Calculated properties

| Formula | Space group | System | Functional | Remark | Result |
|---|---|---|---|---|---|
| thermal ALD recipe for NiAl that doses Ni(acac)2 first, AlCl3 second and H2 last onto (110)-oriented, Al/Ni-terminated NiAl | - | doses: 10 Pa for 2 s then 100 Pa for 10 s then 100 Pa for 10 s, with 5 s purges, acac: acetylacetonate | a mean-field microkinetic model on r2SCAN+rVV10//rev-vdW-DF2 (worse than guessing on published processes) | this model missed its lab check; the model has no sink for the precursor's carbon, so any that stays limits growth; saturation is unsure, as dense layers rebuild the surface; no growth of NiAl, with solid Al2O3 favoured; that may be false, as this functional puts deposition too far uphill; not yet steady | net Al growth per cycle (200 °C) 0.0092 atoms/nm²; net Ni growth per cycle (200 °C) 0.00 atoms/nm²; net Al growth per cycle (300 °C) 0.0055 atoms/nm²; net Ni growth per cycle (300 °C) 0.0050 atoms/nm²; net Al growth per cycle (400 °C) 0.017 atoms/nm²; net Ni growth per cycle (400 °C) 0.012 atoms/nm² |
| Al3Sc | Pm-3m | free-standing 0.78 nm diameter [111] nanowire, 20 atoms per repeat, as Al15Sc5, 300 K, current along the wire | r²SCAN | not checked against measurements; magnetic here, unlike the bulk, perhaps spuriously; another spin state competes | ballistic conductance 1.52 G₀; ballistic conductance per cross-sectional area 0.244 ×10¹⁵ S/m²; ratio to the bulk's ballistic conductance per area 0.446; ratio to the bulk's conductivity (at the same constant relaxation time) 0.131; share of the ballistic conductance in the better-conducting spin channel 62 % |
| a shorted capacitor of wurtzite Zn0.67Mg0.33O (0001) between Ir(111) electrodes | - | 8 cation planes thick, ordered alloy with zigzag chains of the rarer cation, fcc Ir strained to fit the film, abrupt single-domain model, planes counted from the interface that the polarization points away from | r2SCAN+rVV10 | not checked against measurements | density of states at the Fermi level in cation plane 7 0.0095 per eV per cation; density of states at the Fermi level in cation plane 8 0.049 per eV per cation |
| N on O's site in amorphous In-Ga-Zn oxide (In:Ga:Zn = 1:1:4) | - | at an O site originally bonded to Zn at 1.99 Å, Zn at 2.03 Å, Zn at 2.04 Å, Zn at 2.09 Å, Fermi level at the conduction band minimum, against ½N2 and ½O2 | DD-PBE0 | a learned potential made the glass; not checked against measurements, and a related check on crystals missed; a single hole may be bound too weakly; one site in one model | formation energy (charge 0) 4.68 eV |
| adsorbed CH3CH2CHC on Ir(111) | - | - | RPBE//rev-vdW-DF2 | the same calculation in rev-vdW-DF2 missed its lab check | formation energy (against CH4(g) and H2(g)) 3.63 eV |
| hydroxylated (0001) slab of wurtzite ZnO (bridging OH: 5.6 nm⁻²) | - | surface Zn atom (bonded to 5 O; 1.2 Å below the adsorbate-free surface's top heavy atom; one of 2 alike) beside the adsorbed product of the step OH* + EtSH → SEt* + H2O, coverage 0.92 × 10¹⁴ cm⁻² | HSE06 ΔSCF on r2SCAN+rVV10 geometries | its lab check passed, but had no case like this; the slab has an unscreened polarization field; the slab's own field lowers the top's lines by roughly 0.2 eV against the substrate's; the product may have lower forms | core-level Zn 2p3/2 binding-energy shift (relative to the substrate's own line) 0.20 eV |
| reaction HCl* → Cl* + H* on Si-terminated ZrSi2(021) (axes c < a < b) | - | - | rev-vdW-DF2 | not checked against measurements | reaction energy (each species adsorbed separately) -2.00 eV |
| gas-phase abstraction Ru(CH3)Cp(CO)2 + H → Ru(CH2)Cp(CO)2 + H2 | - | - | ωB97X-D3(BJ) | - | activation entropy at 298 K and 1 bar (from separated reactants, doublet path) -91.9 J/(mol K); zero-point contribution to the activation enthalpy (from separated reactants, doublet path) -5.5 kJ/mol |
| atomic H adsorbed on bare C54-TiSi2(001) | - | coverage of 0.64 × 10¹⁴ cm⁻² | RPA@PBEsol//r2SCAN+rVV10 | not checked against measurements; the thin slab distorts; the surface is metastable, as it has a lower form | adsorption energy (negative if bound) -2.49 eV |
| monoclinic Ga2O3 | - | Li dopant on a Ga site next to a N dopant on an O site, global-minimum configuration found for each charge state | HSE06 | not checked against measurements | relaxation volume (charge +1, Fermi level at the valence band top) 6.4 Å³; relaxation volume (charge +1, Fermi level at the conduction band bottom) 13.8 Å³ |
| the aqueous cleavage of the Si-O bond of Si(OSiH3)3-OSiH3 (a cluster model of SiO2) by acid hydrolysis with H3O⁺ | - | 3 further explicit waters, etchant at 1 mol/L, associative path | LC-ωPBE-D3(BJ)/SMD//B3LYP-D4 | this method missed its lab check; probably too high, as the hydronium must stay beside the bond | Gibbs energy of the reactant complex relative to the separated reactants (25 °C) 42.8 kJ/mol; Gibbs energy of the first intermediate relative to the separated reactants (adduct, 25 °C) 94.7 kJ/mol; Gibbs energy of the second transition state relative to the separated reactants (H transfer, 25 °C) 92.6 kJ/mol; Gibbs energy of the second intermediate relative to the separated reactants (adduct, 25 °C) 82.7 kJ/mol; Gibbs energy of the third transition state relative to the separated reactants (Si-O breaks, 25 °C) 86.0 kJ/mol; Gibbs energy of the product complex relative to the separated reactants (25 °C) 55.5 kJ/mol |
| amorphous-phase InGaZnO4 | - | H atom (of a hydroxyl; nearest O at 0.975 and 2.26 Å; its O has Ga at 1.98 Å (which has 5 O), In at 2.21 Å (5 O), In at 2.54 Å (6 O)) at interstitial H (charge +1; as a hydroxyl; nearest metals Ga at 2.5 Å, In at 2.7 Å, In at 2.8 Å, Ga at 3.1 Å and In at 3.1 Å) | r²SCAN | such values missed their lab check, which had only other elements; a learned potential made the glass | quadrupole coupling C_Q of ²H 0.270 MHz; field-gradient asymmetry η 0.03 |
| P migration toward the interior of IrAl at its Al/Ir-terminated (110) facet | - | 2.0 P atoms/nm², from its most stable site on the surface to that 2.15 to 4.3 Å deep | rev-vdW-DF2 | not checked against measurements; a whole plane shifted sideways, so it may depend on the slab's size; a lower route may have been missed; rough, as the saddle is mainly a motion of other atoms; the saddle leads to a state with a displaced host atom | rate prefactor (300 °C) 1.5e+12 s⁻¹ |
| 4H-SiC | - | Ga dopant on a Si site next to a Si-site vacancy, in the most stable geometry along its diffusion pathway | HSE06 | a rival form or path lies close; the pair may not be bound; the supercell may bias an open shell's anisotropy; not checked against measurements | lowest principal value of the elastic dipole (positive if it expands the crystal) (charge -1, Fermi level at the valence band top) -21.4 eV; middle principal value of the elastic dipole (positive if it expands the crystal) (charge -1, Fermi level at the valence band top) -5.8 eV; highest principal value of the elastic dipole (positive if it expands the crystal) (charge -1, Fermi level at the valence band top) 6.9 eV |
| third transition state in the aqueous cleavage of the Si-F bond of Si(OH)F2-F by water (helped by HF) | - | 3 further explicit waters, etchant at 1 mol/L, associative path; at this point: Si-F breaks and 3 H transfers | B3LYP-D4/C-PCM | - | Si-F distance (bond to the leaving group) 2.199 Å; magnitude of the imaginary frequency 248 cm-1 |
| N-incorporated SiO2 on Si(110) | - | O atom (bonded to 2 Si at 1.62 to 1.66 Å with an angle of 145°; 3.4 Å from the defect's centre; 0.5 Å into the amorphous SiO2 from the interface) at a Si dangling bond (backed by three Si, a centre of the Pb family) (charge 0; spin moment 1 μB; 1.0 Å into the Si from the interface) in a stack | r2SCAN ΔSCF on HSE06 geometries | atoms' shifts narrowly missed their lab check; one small model of the interface; the mean of any spin-split line | core-level O 1s binding-energy shift (relative to the same atom without the defect) 0.00 eV |
| inward diffusion of B at the Ta(110) surface | - | 1.6 B atoms/nm², from its most stable site up to 2.15 Å deep to that 2.15 to 4.3 Å deep | r2SCAN+rVV10 + harmonic transition-state theory on rescaled rev-vdW-DF2 geometries and vibrations | not checked against measurements | log10 of the rate constant in s⁻¹ (200 °C) -4.1; log10 of the rate constant in s⁻¹ (300 °C) -1.1; log10 of the rate constant in s⁻¹ (400 °C) 1.1 |
| amorphous 2:1:3 indium-gallium-zinc oxide | - | In atom (neighbours O at 2.06, 2.06, 2.08, 2.17 and 2.29 Å; nearest metal Zn at 3.28 Å; 4.36 Å from the defect) at an O vacancy (charge +1; the missing O was bonded to 2 In and 2 Zn; nearest metals Zn at 2.0 Å, In at 2.0 Å, In at 2.4 Å, Zn at 2.8 Å and In at 3.4 Å) | LAK on r2SCAN geometries | not checked against measurements; a learned potential made the glass; it may ionize in a larger cell; the isotropic part lacks core polarization; this form is never the stable one in HSE06 | isotropic ¹¹⁵In hyperfine coupling 62.7 MHz; principal ¹¹⁵In hyperfine value (smallest in size) 61.7 MHz; principal ¹¹⁵In hyperfine value (middle in size) 62.5 MHz; principal ¹¹⁵In hyperfine value (largest in size) 63.9 MHz |
| H2S adsorbed on H-terminated Si(100)-(2×1) with one H per dimer atom | - | non-dissociative adsorption, θ = 0.85 nm⁻² | RPA+rSE@PBEsol//r2SCAN+rVV10 | not checked against measurements | adsorption energy (negative if bound) -0.21 eV |
| loss of one H atom from adsorbed N2H4 to the Mo(110) surface, leaving NH2NH* and H*, at an oxygen precoverage of 8.0 atoms per nm² | - | simulation cell of 1.12 nm² in the surface plane | harmonic transition-state theory on r2SCAN+rVV10//rev-vdW-DF2 | the same calculation in rev-vdW-DF2 missed its lab check on clean surfaces' barriers; the barrier may be too high, as the path starts above the reactants' lowest state | log10 of the forward rate constant in s⁻¹ (200 °C) 2.8; log10 of the forward rate constant in s⁻¹ (300 °C) 4.5; log10 of the forward rate constant in s⁻¹ (400 °C) 5.6; log10 of the backward rate constant in s⁻¹ (300 °C, per site at unit coverages) -3.5 |
| gaseous GeCl3 | - | name: trichlorogermyl radical | PBE0-D3(BJ)//ωB97X-D3(BJ) | not checked against measurements | vertical ionization energy 9.63 eV; adiabatic ionization energy 8.53 eV; vertical electron affinity 2.82 eV; adiabatic electron affinity 3.74 eV; anion vertical detachment energy 4.36 eV |
| tetragonal MoSi2 | I4/mmm, tetragonal | freestanding 1.13 nm (110) film, 5 atomic planes, ordered array of 5.6 O adatoms per nm² on the upper surface, at 300 K, current flow in the [1-10] direction | RPBE on rescaled r2SCAN geometries | not checked against measurements | ballistic conductance per width (Fermi level shifted by -0.2 eV) 3.33 G₀/nm; ballistic conductance per width (Fermi level shifted by -0.1 eV) 2.72 G₀/nm; ballistic conductance per width (Fermi level shifted by +0.1 eV) 5.75 G₀/nm; ballistic conductance per width (Fermi level shifted by +0.2 eV) 5.69 G₀/nm |
| hexagonal GaN | - | Pb dopant on a Ga site, in the q = +1 charge state | PBEsol | from a small supercell, whose images affect the defect strongly | on-site force constant of Pb (softest direction) 20.6 eV/Å²; on-site force constant of Pb (intermediate direction) 21.7 eV/Å²; on-site force constant of Pb (stiffest direction) 21.7 eV/Å² |
| amorphous Si3N4 with 4.3 NH2 and 4.3 NH per 100 Å² of surface | - | reaction C6H4N3* + H* → benzotriazole at a full inhibitor layer of benzotriazole (bound by benzotriazole + NH2* → C6H4N3* + NH3; 3.4 per nm²), lateral cell area: 1.16 nm² | r2SCAN+rVV10 | this method missed its lab check on layers' densities and losses; its edge-sharing tetrahedra may be unusually reactive; one patch of a glass that a learned potential made; the slab has a lower form | reaction energy (to the adsorbed products) 3.26 eV; reaction energy (to the separated products) 3.75 eV; desorption energy of the gaseous product 0.49 eV |
| InGaZnO4:S (R3m, 6.25% substitution on the O site, [S] = 3.1×10²¹ cm⁻³) | - | crystal with Ga and Zn in separate layers, periodic array of neutral dopants, site beside 1 Ga and 3 Zn, at the undoped r2SCAN lattice, site symmetry 3m, no spin-orbit coupling | r²SCAN | not checked against measurements; another form is close in energy, and other methods may prefer it | mean energy of the S p level in the valence band (above the valence band edge) -0.26 eV; bottom of the S p level in the valence band (above the valence band edge) -0.58 eV; top of the S p level in the valence band (above the valence band edge) 0.01 eV; filling of the S p level in the valence band 100 %; share on S of the S p level in the valence band 28 % |
| gas-phase reaction Al(Me-amd)(C2H5)2 → AlH(Me-amd)(C2H5) + C2H4 | - | Me-amd: N,N'-dimethylacetamidinate | RPBE//PBE0-D3(BJ) | the same calculation in ωB97M-V missed its lab check | reaction enthalpy at 298 K 93.2 kJ/mol |
| NH3 adlayer on the Si-terminated NbSi2 (10-12) facet | - | simulation cell of 1.53 nm² in the surface plane | rev-vdW-DF2 | not checked against measurements; the surface itself rearranges | mean adsorption energy per adsorbate (negative if bound) (2.6 per nm²) -0.72 eV; mean adsorption energy per adsorbate (negative if bound) (3.9 per nm²) -0.60 eV |
| a free-standing (011) film of 12 cation layers cut from polar orthorhombic (Pca21) ZrO2 | - | polar axis c, with 1 × (OH⁻ added on the positive face and H⁺ added on the negative face) per 38 Å² cell | one-shot HSE06 on r2SCAN+rVV10 orbitals and geometries | not checked against measurements; sensitive to the arrangement of H; the k-mesh can miss a band edge | ionisation energy (polarization's positive face) 7.66 eV; ionisation energy (polarization's negative face) 6.40 eV; electron affinity (polarization's positive face) 2.78 eV; electron affinity (polarization's negative face) 1.52 eV; calculated band gap (counting any surface states) 4.88 eV |
| an O vacancy near the interface of orthorhombic HfO2(100) on amorphous SiO2 | - | 0.7 Å into the orthorhombic HfO2 from interface 1, total charge 0, reaction: among the atoms of the O vacancy + H2, a step that breaks O-Si and forms Hf-O and Hf-H | HSE06 | one path at one site in one model; not checked against measurements | energy of the final state relative to the neutral site alone and H2 in the gas -1.34 eV |
| electron-impact cracking of GeCl2(OH) gas to GeCl2⁺ + OH + 2e⁻ | - | - | PBE0-D3(BJ)//ωB97X-D3(BJ) | not checked against measurements | thermochemical threshold energy at 0 K 12.22 eV |
| Al0.67Sc0.33N:Be (rock salt, 6.25 cation% Be, 2.08% of N sites vacant for charge compensation) | - | fully relaxed, single Al29Sc16Be3N47 SQS | PBEsol | the same calculation in r2SCAN+rVV10 missed its lab check | energy relative to the wurtzite phase 38.0 meV per formula unit |
| tantalum atom replacing zirconium in a free-standing 1T-ZrSe2 monolayer | - | - | r2SCAN+rVV10 | - | most stable charge with Fermi level in mid gap 1 e |